Calculated properties

tetragonal Sr₂H₂BrI (space group P4mm), neutral Brᵢ, 24-atom cell, from the pure elements by PET-OMat-S+D3(BJ) (machine-learned potential) => E_form 0.15 eV
(110)-oriented Heusler alloy TiRu₂Ge surface, 10.6 Å film by r²SCAN => avg. NN distance rNN 2.559 Å, film thickness measured between the outermost atomic centers 8.738 Å, separation of the closest pair of atoms 2.488 Å
rhombohedral Li₂PbMnCl₆ (space group R3̄) by BEEF-vdW => average volume per atom 25.0 Å3/atom
scheelite-type CaMoO₄ (space group I4₁/a), Pt_{Mo}, 1 in 4 by optPBE-vdW => net spin magnetic moment per cell 2 μ_B, largest local spin magnetic moment μ_spin 0.675 μ_B